DFT results

Crystal	Space group	Case	Functional	⟨d$_{NN}$⟩ [angstrom]	min. Si–1NN distance [angstrom]	Longest Si bond length in the first coordination shell [angstrom]
RhSi	P2$_1$/c	uniaxially strained by -3.6% along [001], zero transverse strain	PBE	2.395	2.395	2.819